splitting of surface-bound SiH2SiH2 into 2 surface-bound SiH2 fragments on the ruthenium/silicon-terminated (110) face of CsCl-type RuSi by harmonic transition-state theory on RPBE//rev-vdW-DF2 -> 300 °C reverse rate constant per site at unit coverages, log10(k/s⁻¹) 7.4
gas-phase reaction SeH(hmds) → SeH + hmds, hmds: bis(trimethylsilyl)amido by ωB97M(2)//PBE0-D3(BJ) (remark: not checked against measurements) -> DH_298 (bond dissociation enthalpy) 261.6 kJ/mol
oxygen vacancy in amorphous In–Ga–O (In:Ga = 1:5), 180-atom supercell, sample 4 by HSE06 (relaxed in HSE06) (remark: a learned potential made the glass; not checked against measurements; the RPA puts such levels lower in energy; corrected for the glass's own relaxation) -> E_c − E(+2/0), lowest-energy site for each charge state 0.21 eV
AlCl3 adsorbed on amorphous SiO2 with 2.1 OSiMe3 and 2.1 OH per nm², coverage 0.69 per nm², intact by RPA@PBEsol//r2SCAN+rVV10 (remark: not checked against measurements; distant slab atoms move, so it may depend on the cell's size; one small patch, and a learned potential made the glass; counts from the monomer, though the vapour can be largely dimers; the surface is metastable, as it has a lower form) -> energy of adsorption, negative when adsorption is favorable -1.43 eV
pristine W(110), reaction MoOCl4 → MoOCl3* + Cl* at a full inhibitor layer of butanal (bound by butanal → C4H7O* + ½ H2; 4.0 per nm²), less one molecule per cell,, simulation cell cross-section 1.48 nm² by rev-vdW-DF2//r2SCAN+rVV10 (remark: not checked against measurements; from a constrained structure, not a true saddle; the inhibitors move aside, over an unknown barrier) -> E_TS relative to the separated reactants -2.97 eV, barrier height measured from the adsorbed state 0.26 eV
amorphous indium gallium zinc oxide with an atomic ratio of In:Ga:Zn = 1:1:4, O atom (bonded to 1 In and 2 Zn; 2.06 Å from the defect) at an O vacancy holding two H (charge +2; as one H on metal and a hydroxyl; the missing O was bonded to 1 Ga and 2 Zn; nearest metals Ga at 1.8 Å, Zn at 1.9 Å, Zn at 2.9 Å, Ga at 3.3 Å and Zn at 3.4 Å) by HSE06 on r2SCAN geometries (remark: such values missed their lab check; a learned potential made the glass) -> ¹⁷O quadrupolar coupling constant C_Q -3.60 MHz
N on O's site in amorphous In-Ga-Zn oxide (In:Ga:Zn = 10:1:1) by HSE06 (relaxed in HSE06) (remark: a learned potential made the glass; not checked against measurements, and a related check on crystals missed; the sites that gave a value needn't be typical) -> RMS deviation of the O vacancy filling reaction energy from its site average (source ½N2, q = 0 unfilled and -1 filled, electron chemical potential at the CBM) 0.49 eV
pristine Ru(0001), reaction [C2H5O]* + RuCp2 → C5H5* + [C2H5O]Ru(C5H5) (RuCp2 = bis(cyclopentadienyl)ruthenium) at a full inhibitor layer of ethanol (bound by EtOH → C2H5O* + ½ H2; 5.7 per nm²), simulation cell cross-section 1.57 nm² by optB88-vdW//r2SCAN+rVV10 (remark: not checked against measurements; a lower path may exist; from a constrained structure, not a true saddle) -> E_TS relative to the separated reactants 2.95 eV
bond scission in a free AlH(NCO) molecule to form AlH and NCO by ωB97M-V//ωB97X-D3(BJ) (remark: not checked against measurements) -> bond cleavage energy at 0 K 3.64 eV
the product complex of the gas-phase ligand exchange TiF4 + AlI3 → TiF3I + AlFI2, singlet by ωB97M-V//ωB97X-D3(BJ) (remark: not checked against measurements) -> enthalpy relative to the separated reactants at 298 K -93.6 kJ/mol
gaseous SiHI2, name: diiodosilyl radical by ωB97M-V//ωB97X-D3(BJ) (remark: not checked against measurements) -> vertical IP 8.15 eV, vertical electron affinity EA_v 1.96 eV, AEA 2.88 eV, anion vertical electron detachment energy (VEDE) 3.38 eV
gas-phase ion-pair formation e⁻ + InMeF2 → InF2⁻ + CH3⁺ + e⁻ by ωB97M-V//ωB97X-D3(BJ) (remark: not checked against measurements) -> thermochemical onset at 0 K 9.32 eV
the Σ5 (310)[001] symmetric tilt grain boundary in fcc Ag, pulled along its normal at 0 K with the lateral lattice held, 40-site bicrystal 4.1 Å across at its narrowest with boundaries 13 Å apart, 450 eV cutoff, strain counted from the clean bicrystal's length, tension positive by DFT (r2SCAN) -> normal stress at 14.25% elongation 9.4 GPa
isolated neutral Be–Pb atom pair, zero of energy at infinitely separated atoms, lowest electronic state obtained by scalar-relativistic ωB97M-V (remark: not checked against measurements; lacks spin-orbit coupling, which matters here) -> two-body interaction energy at 0.8 Å separation 125.8 eV, two-body interaction energy at 0.9 Å separation 80.09 eV, two-body interaction energy at 1 Å separation 52.43 eV, two-body interaction energy at 1.1 Å separation 35.04 eV, two-body interaction energy at 1.2 Å separation 23.80 eV, two-body interaction energy at 1.3 Å separation 16.30 eV
gas-phase dissociative attachment (e + SiH(SH) → SH⁻ + SiH) by r2SCAN-D4//ωB97X-D3(BJ) (remark: not checked against measurements) -> thermochemical onset at 0 K 1.60 eV
oxygen vacancy near the a-SiO2/a-InGaZnO4 interface, 5.9 Å into the amorphous SiO2 from interface 2, total charge 0, reaction: Si-Si + H2O → Si-OH + H-Si by r2SCAN+rVV10 (remark: one path at one site in one model; not checked against measurements) -> energy of the initial state with respect to the neutral site plus free H2O -0.53 eV, transition-state energy relative to the isolated neutral site and gas-phase H2O 1.33 eV, final-state energy relative to the isolated neutral site and gas-phase H2O -0.53 eV
gaseous Si(NSi2H6)⁺, singlet, cation of: (disilylamido)silicon by ωB97X-D3(BJ) -> Hirshfeld charge of the silicon centre 0.71 e, Hirshfeld charge on the disilylamido ligand 0.29 e
gas-phase dissociative electron attachment e⁻ + ScCl2(OMe) → ScCl(OMe)⁻ + Cl by CCSD(T)//ωB97X-D3(BJ) (remark: not checked against measurements; spin-contaminated) -> thermochemical onset at 0 K 4.20 eV
aqueous conversion of [Pb(SO4)(H2O)3] (distorted seesaw, singlet, ligand bound by 1 sulfuryl O) to [Pb(SO4)(H2O)4] (square pyramidal, singlet, ligand bound by 1 sulfuryl O), balanced by liquid water; ligand, in any protonation state: sulfate by r2SCAN-D4/SMD//B3LYP-D4 with no outer waters (remark: not checked against measurements) -> ΔG⦵ at 25 °C 7.2 kJ/mol
electron-induced loss of a singly charged chlorine cation from gas-phase NiFCl leaving neutral NiF and 2 free electrons by r2SCAN-D4//ωB97X-D3(BJ) (remark: not checked against measurements; an electronic state is unsure) -> thermochemical onset at 0 K 17.55 eV
amorphous HfO2 with 6.7 OH per nm², reaction APTES → C9H22NO3Si* + H* (by N-H scission; APTES = (3-aminopropyl)triethoxysilane), 1.19 nm² cell, gas at 10 Pa by transition-state theory on r2SCAN+rVV10 (remark: this method missed its lab check on sticking probabilities; a by-product's leaving isn't counted; a higher saddle may lie on the way; an unconfirmed saddle; one patch of a glass that a learned potential made; the product can fall back, so it assumes a further step that takes 1 s; with estimated vibrations) -> log10 of the net rate per site in s⁻¹ at 150 °C, for this reaction in the absence of competing ones -11.7, log10 of the net rate per site in s⁻¹ at 250 °C, for this reaction in the absence of competing ones -9.5, log10 of the net rate per site in s⁻¹ at 350 °C, for this reaction in the absence of competing ones -9.2, log10 of the net rate per site in s⁻¹ at 450 °C, for this reaction in the absence of competing ones -10.3
the gas-phase reaction Si(OiPr)4 → SiH(OiPr)3 + Me2CO by ωB97M-V//PBE0-D3(BJ) (remark: not checked against measurements) -> reaction enthalpy change, ΔH_rxn (298 K) 176.6 kJ/mol, reaction Gibbs energy, Δ_rG, at T = 298 K and p = 1 bar 115 kJ/mol, reaction Gibbs energy, Δ_rG, at T = 500 K and p = 1 bar 71 kJ/mol, reaction Gibbs energy, Δ_rG, at T = 700 K and p = 1 bar 28 kJ/mol
6-atom Rh cluster on the Ta(110) surface, adsorbed without reacting with the surface by RPBE (remark: the same calculation in r2SCAN+rVV10 missed its lab check) -> energy of the heaped or upright form less the flat-lying form 3.30 eV
initially bare GaAs(110), after adsorbing 11.8 Cl per nm², reaction Cl(g) → Cl(surface), 1.35 nm² cell by r2SCAN+rVV10 (remark: this method missed its lab check on metals; a rebuilt layer, which a real surface needn't reach) -> mean energy of reaction for building up this coverage from zero -2.95 eV